Computed values

An O atom (bonded to 1 In, 1 Ga and 2 Zn at 1.92 to 2.25 Å) in a-InGaZnO4 (low density, 5.24 g/cc) (quenched, defect-free, sample ID 2) was studied in LAK on r²SCAN geometries (remark: such values missed their lab check; a learned potential made the glass), where its oxygen-17 quadrupolar coupling C_Q equals 1.60 MHz.